Calculated properties

[ωB97X-D3(BJ)] gaseous IrHF3, name: trifluorohydridoiridium: distance between Ir and H = 1.518 Å, shortest distance from the central iridium atom to a ligand fluorine atom = 1.862 Å, maximum Ir–F distance (central atom to ligand) = 1.877 Å, minimum bond angle θ(F–Ir–F) = 89 degrees, maximum F-Ir-F angle = 135 degrees, min ∠F-Ir-H = 90 degrees
[PBEsol on rescaled r2SCAN geometries] Ru [P6_3/mmc], decohesion at a (0001) layer of phosphorus atoms substituting for ruthenium, 3.95 P per nm² or 1 per 4 primitive cells of the plane, neutral cell, cut between atomic planes 2.13 Å apart (remark: not checked against measurements): change in work of separation per P solute atom vs. the undoped crystal, without surface relaxation = -1.77 eV, maximum traction under rigid separation (estimated at the r2SCAN peak-traction opening) = 35.6 GPa, estimated change in peak cohesive stress (σ_max − σ_max,pure)/σ_max,pure at the r2SCAN peak-traction opening = -15.3 %
[(RPA+rSE)@PBEsol//r2SCAN+rVV10] Cl-terminated Si(111) (one Cl per top Si atom) with 3.5 Cl per nm² additionally adsorbed, reaction 1/2 Cl2(g) → Cl(surface), 1.15 nm² cell (remark: r2SCAN+rVV10 missed its lab check on metals; a rebuilt layer, which a real surface needn't reach): avg. reaction energy, zero to current coverage = -0.78 eV
[PBE0-D3(BJ)] gaseous SbEt3: molecular dipole moment = 0.92 D, energy of the highest occupied molecular orbital = -6.19 eV, computed H-L gap = 6.01 eV, E_ZPVE = 513.4 kJ mol⁻¹, standard absolute molar entropy, 298 K = 438 J/(mol K), ω of the strongest IR band (harmonic) = 3035 cm^-1